Computed values

NbVSr2O6 (P4/mmm) / PBE / magnetic moment: 0.18 μB/atom
Co3Cu (P-6m2) / PBEsol / magnetic moment: 1.21 μB/atom
CoNiNa2As2 (P-4m2), (110) in-plane biaxial strain of -0.75% / PBE / magnetic moment: 0.28 μB/atom
Ni2V3NbB (Fd-3m) / PBE / magnetic moment: 0.28 μB/atom
CoAl (P63/mmc), spins ferromagnetic / r2SCAN / magnetic moment: 0.44 μB/atom
CaCeFe2O6 (R32), at 2 GPa / PBE / magnetic moment: 0.53 μB/atom
CoFeB (Fmmm), (100) in-plane biaxial strain of +1.6% / PBE / magnetic moment: 1.04 μB/atom
manganese diboride (P6/mmm) / PBEsol / magnetic moment: 0.00 μB/atom [measured: saturation moment per atom = 0.0833 μB (AlB2 type, bulk magnetic measurements)]